* Nb2N (space group P-31m, no. 162), indium impurity atoms dissolved, chemical-potential range limited by precipitation of the pure elements or by vacancies forming spontaneously, without other compounds as competing phases: r2SCAN (remark: this method missed its lab check) equilibrium Ea for Nb-vacancy-assisted diffusion from the ground-state site, Nb-rich 5.91 eV, Q (V_Nb mechanism, equilibrium, N-rich, from the most stable site) 4.33 eV